Computed values

formula & symmetry & system & theory & result & measured \\
\hline
monoclinic SrHf(PO4)2 & C2/m, #12 & - & DFT (r2SCAN) & high-frequency dielectric constant ε∞ 2.83; frequency of the lowest Γ-point optical mode -32 cm^-1; maximum zone-center phonon frequency with LO-TO splitting 1211 cm^-1 & - \\
YPd2Sb & Fm-3m & - & DFT (r2SCAN) & net magnetic moment μ 0.0 μB per atom & - \\
trigonal thallium barium sulfide Tl4Ba3S5 & P-3m1, #164 & - & r2SCAN+rVV10 & ΔEf -1.4 eV per atom & - \\
tetragonal Cd(BH4)2 & P-4n2, #118 & - & DFT (r2SCAN) & cell volume per atom 9 Å^3/atom & - \\
tetragonal Li2SO4 & I4/m, #87 & - & r2SCAN+rVV10 & crystal density 1.85 g/cm³; energy relative to competing phases 52 meV per atom; cohesive energy Ec 4.55 eV per atom & Li2SO4 (α, monoclinic, P21/c): density = 2.221 g/cm³ (293 K) \\
triclinic SiBr2Cl4 & P1, #1 & - & r2SCAN+rVV10 & crystal density 2.59 g/cm³; energy relative to competing phases 35 meV per atom; cohesive energy Ec 2.90 eV per atom & - \\
tetragonal InPS4 & I-4, #82 & gap: G0W0 & the Bethe-Salpeter equation (on r2SCAN's bands) & S1 exciton binding energy (BSE) 0.399 eV; energy offset ΔE of the lowest optically bright exciton from the lowest singlet state 53 meV; total oscillator strength of the lowest bright exciton 1.80 per nm³; first bright exciton's oscillator strength in its most strongly absorbed polarisation 5.4 per nm³; singlet–triplet exchange splitting of the lowest exciton 138.3 meV & - \\
monoclinic Hg2Sb3I & C2/c, #15 & - & r2SCAN+rVV10 & cell volume per atom 33 Å^3/atom & - \\
tetragonal lithium scandium fluoride LiScF4 & I41/a, #88 & temperature: 300 & Boltzmann equation in PET-MAD (on a structure that the potential relaxed and DFT didn't) & Λ at κ_cum/κL = 0.5 (MLP-based phonon BTE, 300 K) 10.9 nm & - \\
tetragonal potassium copper selenide KCu2Se2 & I4/mmm, #139 & - & r2SCAN, from the optical spectrum & plasma frequency of the Drude term 2.63 eV & - \\
Li8HfO6 & R-3 & - & DFT (r2SCAN) & net magnetic moment μ 0.0 μB per atom & - \\
hexagonal Y-Re-Tc compound Y2ReTc3 & P63/mmc, #194 & - & DFT (r2SCAN) & crystal density 9.90 g/cm³; energy relative to competing phases 10 meV per atom; cohesive energy Ec 5.94 eV per atom; total DOS at the Fermi energy 1.05 per eV per atom & - \\
K2NiF4-type Ba2PbO4 & - & - & r2SCAN+rVV10 & ΔEf -2.3 eV per atom & - \\
rhombohedral Y2CI2 & R-3m, #166 & - & r2SCAN+D4 & ΔEf -1.2 eV per atom & - \\
TlInS2-III & - & - & r2SCAN+rVV10 & mh* along the heaviest direction 2.22 m0; VB1–VB2 splitting at the VBM 1.05 eV; smallest vertical gap to the next band up among states near the conduction band edge 1.06 eV; minimum VB1–VB2 splitting over states near the VBM 0.81 eV; average effective mass of the heavier carrier 0.42 m0 & - \\
Ag2HgO2 & C2/c & - & DFT (r2SCAN) & net magnetic moment μ 0.0 μB per atom & - \\